* La-Zn-Sn compound La3ZnSn [No. 12]: r²SCAN absorption cross section per particle volume (C_abs/V) for a small sphere immersed in water, 400 to 700 nm 18 μm²/μm³, absorption cross section per particle volume (C_abs/V) for a small sphere immersed in water, 700 to 1350 nm 4.7 μm²/μm³
* La-Ag-Au compound LaAgAu2 [No. 59]: r²SCAN absorption cross section per particle volume (C_abs/V) for a small sphere immersed in water, 400 to 700 nm 26 μm²/μm³, absorption cross section per particle volume (C_abs/V) for a small sphere immersed in water, 700 to 1350 nm 5.7 μm²/μm³
* TiTaW4 [Cmmm]: r²SCAN absorption cross section per particle volume (C_abs/V) for a small sphere immersed in water, 400 to 700 nm 11 μm²/μm³, absorption cross section per particle volume (C_abs/V) for a small sphere immersed in water, 700 to 1350 nm 4.3 μm²/μm³
* In3Au2PtSc2Y [No. 38]: r²SCAN absorption cross section per particle volume (C_abs/V) for a small sphere immersed in water, 400 to 700 nm 15 μm²/μm³, absorption cross section per particle volume (C_abs/V) for a small sphere immersed in water, 700 to 1350 nm 5.0 μm²/μm³
* La-Fe-Co compound La2FeCo [No. 160]: r²SCAN+rVV10 absorption cross section per particle volume (C_abs/V) for a small sphere immersed in water, 400 to 700 nm 14 μm²/μm³, absorption cross section per particle volume (C_abs/V) for a small sphere immersed in water, 700 to 1350 nm 5.1 μm²/μm³
* LaNb2N3 [Immm]: r²SCAN absorption cross section per particle volume (C_abs/V) for a small sphere immersed in water, 400 to 700 nm 18 μm²/μm³, absorption cross section per particle volume (C_abs/V) for a small sphere immersed in water, 700 to 1350 nm 6.7 μm²/μm³
* PuPd [Pnma]: r²SCAN absorption cross section per particle volume (C_abs/V) for a small sphere immersed in water, 400 to 700 nm 18 μm²/μm³, absorption cross section per particle volume (C_abs/V) for a small sphere immersed in water, 700 to 1350 nm 5.3 μm²/μm³
* La-Pd-Ga compound La2PdGa3 [No. 194]: r²SCAN absorption cross section per particle volume (C_abs/V) for a small sphere immersed in water, 400 to 700 nm 13 μm²/μm³, absorption cross section per particle volume (C_abs/V) for a small sphere immersed in water, 700 to 1350 nm 4.5 μm²/μm³
* Zr-Ni-Rh-Al compound Zr3Ni2RhAl3 [No. 189]: r²SCAN absorption cross section per particle volume (C_abs/V) for a small sphere immersed in water, 400 to 700 nm 13 μm²/μm³, absorption cross section per particle volume (C_abs/V) for a small sphere immersed in water, 700 to 1350 nm 4.2 μm²/μm³
* Ba-Mg-Pd compound BaMgPd2 [No. 166]: r²SCAN absorption cross section per particle volume (C_abs/V) for a small sphere immersed in water, 400 to 700 nm 26 μm²/μm³, absorption cross section per particle volume (C_abs/V) for a small sphere immersed in water, 700 to 1350 nm 8.7 μm²/μm³
* La-Y-Pd-Ga compound LaYPd5Ga2 [No. 123]: r²SCAN absorption cross section per particle volume (C_abs/V) for a small sphere immersed in water, 400 to 700 nm 20 μm²/μm³, absorption cross section per particle volume (C_abs/V) for a small sphere immersed in water, 700 to 1350 nm 6.2 μm²/μm³
* Ba-Cu-Al compound Ba2CuAl [No. 38]: r²SCAN absorption cross section per particle volume (C_abs/V) for a small sphere immersed in water, 400 to 700 nm 24 μm²/μm³, absorption cross section per particle volume (C_abs/V) for a small sphere immersed in water, 700 to 1350 nm 6.2 μm²/μm³
* Ca-Mg-Au-Ga compound Ca2Mg3Au2Ga [No. 8]: r²SCAN absorption cross section per particle volume (C_abs/V) for a small sphere immersed in water, 400 to 700 nm 19 μm²/μm³, absorption cross section per particle volume (C_abs/V) for a small sphere immersed in water, 700 to 1350 nm 5.2 μm²/μm³
* Ti2NbN (titanium niobium nitride) [No. 166]: r²SCAN absorption cross section per particle volume (C_abs/V) for a small sphere immersed in water, 400 to 700 nm 13 μm²/μm³, absorption cross section per particle volume (C_abs/V) for a small sphere immersed in water, 700 to 1350 nm 5.3 μm²/μm³
* Au-Ga-Sn compound Au4Ga2Sn [No. 65]: r²SCAN absorption cross section per particle volume (C_abs/V) for a small sphere immersed in water, 400 to 700 nm 12 μm²/μm³, absorption cross section per particle volume (C_abs/V) for a small sphere immersed in water, 700 to 1350 nm 2.0 μm²/μm³
* Y3Al3Si2 (yttrium aluminum silicide) [No. 63]: r²SCAN absorption cross section per particle volume (C_abs/V) for a small sphere immersed in water, 400 to 700 nm 14 μm²/μm³, absorption cross section per particle volume (C_abs/V) for a small sphere immersed in water, 700 to 1350 nm 5.4 μm²/μm³